Task: estimate the DFT (r2SCAN) result for orthorhombic ordered MgGa1.5Al1.5 (Pmmm).
Answer: ⟨q_Bader⟩(Mg) 1.57 e, ⟨q_Bader⟩(Ga) -0.99 e and ⟨q_Bader⟩(Al) -0.06 e

Task: estimate the DFT (r2SCAN) result for triclinic Ba3P4O13 (P1).
Answer: ⟨q_Bader⟩(Ba) 1.71 e, ⟨q_Bader⟩(P) 3.86 e and ⟨q_Bader⟩(O) -1.58 e

Q: What does DFT (r2SCAN) give for orthorhombic Ta2Ti3B6 (Cmmm)?
A: The ⟨q_Bader⟩(Ti) is 1.45 e, the ⟨q_Bader⟩(Ta) is 0.98 e and the ⟨q_Bader⟩(B) is -1.05 e.

Task: estimate the DFT (r2SCAN) result for beta-K2CO3 (C2/c).
Answer: ⟨q_Bader⟩(K) 0.87 e, ⟨q_Bader⟩(C) 2.31 e and ⟨q_Bader⟩(O) -1.35 e

Q: What does r2SCAN+rVV10 give for rhombohedral Ca7PoBr12 (R-3)?
A: The ⟨q_Bader⟩(Ca) is 1.55 e, the ⟨q_Bader⟩(Po) is -1.36 e and the ⟨q_Bader⟩(Br) is -0.79 e.

Task: estimate the DFT (r2SCAN) result for monoclinic IrCo (Cm).
Answer: ⟨q_Bader⟩(Co) 0.40 e and ⟨q_Bader⟩(Ir) -0.40 e

Task: estimate the r2SCAN+rVV10 result for orthorhombic InY3S (Pnma).
Answer: ⟨q_Bader⟩(Y) 1.35 e, ⟨q_Bader⟩(In) -2.22 e and ⟨q_Bader⟩(S) -1.84 e

Q: What does r2SCAN+rVV10 give for monoclinic AuAsSe (P21/c)?
A: The ⟨q_Bader⟩(Au) is -0.08 e, the ⟨q_Bader⟩(As) is 0.35 e and the ⟨q_Bader⟩(Se) is -0.27 e.

Task: estimate the DFT (r2SCAN) result for orthorhombic Cu3Ni5 (Cmmm).
Answer: ⟨q_Bader⟩(Ni) -0.02 e and ⟨q_Bader⟩(Cu) 0.04 e

Task: estimate the DFT (r2SCAN) result for rhombohedral Sc4Ba3O9 (R-3m).
Answer: ⟨q_Bader⟩(Ba) 1.53 e, ⟨q_Bader⟩(Sc) 2.05 e and ⟨q_Bader⟩(O) -1.42 e

Q: What does r2SCAN+rVV10 give for hexagonal FeY6Sb2 (P-62m)?
A: The ⟨q_Bader⟩(Y) is 1.23 e, the ⟨q_Bader⟩(Fe) is -2.99 e and the ⟨q_Bader⟩(Sb) is -2.19 e.

Task: estimate the DFT (r2SCAN) result for Ba2Au3Ga (Fmmm).
Answer: ⟨q_Bader⟩(Ba) 1.33 e, ⟨q_Bader⟩(Au) -0.89 e and ⟨q_Bader⟩(Ga) 0.01 e

Q: What does DFT (r2SCAN) give for V3Cr2Ni (P4/mmm)?
A: The ⟨q_Bader⟩(V) is 0.62 e, the ⟨q_Bader⟩(Cr) is -0.41 e and the ⟨q_Bader⟩(Ni) is -1.04 e.

Task: estimate the DFT (r2SCAN) result for triclinic KHC4O4Cl2 (P1).
Answer: ⟨q_Bader⟩(K) 0.90 e, ⟨q_Bader⟩(H) 0.67 e, ⟨q_Bader⟩(C) 0.96 e, ⟨q_Bader⟩(O) -1.26 e and ⟨q_Bader⟩(Cl) -0.19 e

Q: What does DFT (r2SCAN) give for YAg6Al6 (Immm)?
A: The ⟨q_Bader⟩(Y) is 1.64 e, the ⟨q_Bader⟩(Ag) is -0.90 e and the ⟨q_Bader⟩(Al) is 0.63 e.

Q: What does DFT (r2SCAN) give for trigonal IrMnAgO6 (P-31c)?
A: The ⟨q_Bader⟩(Ag) is 1.10 e, the ⟨q_Bader⟩(Mn) is 1.98 e, the ⟨q_Bader⟩(Ir) is 2.27 e and the ⟨q_Bader⟩(O) is -0.89 e.

Task: estimate the r2SCAN+rVV10 result for orthorhombic Ba3BAsS7 (Pnma).
Answer: ⟨q_Bader⟩(Ba) 1.52 e, ⟨q_Bader⟩(B) 1.74 e, ⟨q_Bader⟩(As) 1.18 e and ⟨q_Bader⟩(S) -1.07 e

Q: What does DFT (r2SCAN) give for tetragonal GaCuCl4 (P-42c)?
A: The ⟨q_Bader⟩(Cu) is 0.67 e, the ⟨q_Bader⟩(Ga) is 1.64 e and the ⟨q_Bader⟩(Cl) is -0.58 e.

Q: What does r2SCAN+rVV10 give for monoclinic YbK3At6 (C2)?
A: The ⟨q_Bader⟩(K) is 0.81 e, the ⟨q_Bader⟩(Yb) is 1.71 e and the ⟨q_Bader⟩(At) is -0.69 e.

Task: estimate the DFT (r2SCAN) result for trigonal GaAu6Ba2 (P-3m1).
Answer: ⟨q_Bader⟩(Ba) 1.35 e, ⟨q_Bader⟩(Au) -0.54 e and ⟨q_Bader⟩(Ga) 0.52 e

Q: What does DFT (r2SCAN) give for monoclinic FeYGe2 (P21/m)?
A: The ⟨q_Bader⟩(Y) is 1.69 e, the ⟨q_Bader⟩(Fe) is -0.21 e and the ⟨q_Bader⟩(Ge) is -0.74 e.

Q: What does r2SCAN+rVV10 give for monoclinic UCa2Tl3Se6 (C2/m)?
A: The ⟨q_Bader⟩(Tl) is 0.56 e, the ⟨q_Bader⟩(Ca) is 1.49 e, the ⟨q_Bader⟩(U) is 1.99 e and the ⟨q_Bader⟩(Se) is -1.11 e.

Q: What does DFT (r2SCAN) give for orthorhombic GaNa3H6 (Cmc21)?
A: The ⟨q_Bader⟩(Na) is 0.85 e, the ⟨q_Bader⟩(Ga) is 1.07 e and the ⟨q_Bader⟩(H) is -0.60 e.

Q: What does r2SCAN+U give for rhombohedral IrNi2TlO6 (R3)?
A: The ⟨q_Bader⟩(Tl) is 1.55 e, the ⟨q_Bader⟩(Ni) is 1.35 e, the ⟨q_Bader⟩(Ir) is 2.02 e and the ⟨q_Bader⟩(O) is -1.05 e.